Computed values

According to r²SCAN, cleavage fracture on (100) planes in BeCu (Pm-3m, no. 221) (interlayer spacing 1.34 Å at the cut, Cu termination on one face and Be on the other) has an unrelaxed separation energy at an opening displacement of 0.15 Å of 0.095 J/m², an unrelaxed separation energy at an opening displacement of 0.3 Å of 0.331 J/m², an unrelaxed separation energy at an opening displacement of 0.45 Å of 0.654 J/m², an unrelaxed separation energy at an opening displacement of 0.6 Å of 1.023 J/m², an unrelaxed separation energy at an opening displacement of 0.71 Å of 1.305 J/m² and an unrelaxed separation energy at an opening displacement of 0.8 Å of 1.534 J/m².